AgAlTe2 in I-42d, substitutional iodine on the tellurium site (I(Te)) | r2SCAN+rVV10 with HSE06 band edges | (+/0) thermodynamic transition level above the valence band edge 1.57 eV | (+/0) thermodynamic transition level below the conduction band edge 0.54 eV | (0/-) thermodynamic transition level above the valence band edge 1.78 eV | (0/-) thermodynamic transition level below the conduction band edge 0.33 eV
Lu5GaS9 in P-1, missing gallium atom (v(Ga)) | r2SCAN with HSE06 band edges (remark: further charges may be stable) | (3+/2+) thermodynamic transition level above the valence band edge 0.09 eV | (3+/2+) thermodynamic transition level below the conduction band edge 2.67 eV | (2+/+) thermodynamic transition level above the valence band edge 0.51 eV | (2+/+) thermodynamic transition level below the conduction band edge 2.25 eV | (+/-) thermodynamic transition level above the valence band edge 1.26 eV | (+/-) thermodynamic transition level below the conduction band edge 1.50 eV
Cs4Mg3H10 in Cmce, substitutional barium on the cesium site (Ba(Cs)), site 8f at 0 0.05 0.36 | HSE06 (remark: further charges may be stable) | (+/0) thermodynamic transition level above the valence band edge 3.90 eV | (+/0) thermodynamic transition level below the conduction band edge 0.37 eV
WO3 in P2_1/c, substitutional gadolinium on the tungsten site (Gd(W)) | HSE06 (remark: 4f levels left out) | (-/3-) thermodynamic transition level above the valence band edge 1.61 eV | (-/3-) thermodynamic transition level below the conduction band edge 1.46 eV
MgMoN2 in P63/mmc, N on Mo's site | r2SCAN with HSE06 band edges | (0/-) thermodynamic transition level above the valence band edge 0.06 eV | (0/-) thermodynamic transition level below the conduction band edge 1.18 eV | (-/2-) thermodynamic transition level above the valence band edge 0.95 eV | (-/2-) thermodynamic transition level below the conduction band edge 0.30 eV
B-Ta2O5, palladium interstitial (Pd(i)) | HSE06 (remark: further charges may be stable) | (4+/3+) thermodynamic transition level above the valence band edge 1.76 eV | (4+/3+) thermodynamic transition level below the conduction band edge 2.94 eV | (3+/2+) thermodynamic transition level above the valence band edge 2.01 eV | (3+/2+) thermodynamic transition level below the conduction band edge 2.69 eV | (2+/+) thermodynamic transition level above the valence band edge 2.62 eV | (2+/+) thermodynamic transition level below the conduction band edge 2.08 eV
monoclinic HfO2 in P2_1/c, nitrogen-hydrogen pair (N(i)–H(i)) | HSE06 (remark: H_i–N_i(-2) can rearrange into a lower defect; the host may rearrange around H_i–N_i(-2); the host may rearrange around H_i–N_i(-4); H_i–N_i(-4) may not be converged; H_i–N_i can rearrange into a lower defect) | (2-/4-) thermodynamic transition level above the valence band edge 5.14 eV | (2-/4-) thermodynamic transition level below the conduction band edge 0.55 eV
cubic Y2O3 in Ia-3, Hf on Y's site | r2SCAN | (+/0) thermodynamic transition level above the valence band edge 4.39 eV | (0/-) thermodynamic transition level above the valence band edge 4.75 eV
BaSb2Se4 in P2_1/c, selenium interstitial (Se(i)) | HSE06 (remark: further charges may be stable) | (0/2-) thermodynamic transition level above the valence band edge 1.14 eV | (0/2-) thermodynamic transition level below the conduction band edge 0.50 eV
ordered Hg0.25Cd0.75S in P-43m, substitutional chromium on the cadmium site (Cr(Cd)) | r2SCAN+rVV10 with HSE06 band edges | (2+/+) thermodynamic transition level above the valence band edge 0.40 eV | (2+/+) thermodynamic transition level below the conduction band edge 1.26 eV | (+/0) thermodynamic transition level above the valence band edge 1.05 eV | (+/0) thermodynamic transition level below the conduction band edge 0.61 eV
diamond cubic Si, carbon-boron pair (C(i)–B(Si)) | r2SCAN | (+/0) thermodynamic transition level above the valence band edge -0.10 eV | (0/-) thermodynamic transition level above the valence band edge 0.84 eV
AgAlTeSe in I212121, interstitial H | HSE06 | (+/-) thermodynamic transition level above the valence band edge 1.13 eV | (+/-) thermodynamic transition level below the conduction band edge 0.93 eV